First-principles data

Cr3Co3B4 (space group Amm2)
functional: DFT-r2SCAN
mean Bader basin volume (Cr): 8.5 Å³
mean Bader basin volume (Co): 9.9 Å³
mean Bader basin volume (B): 7.9 Å³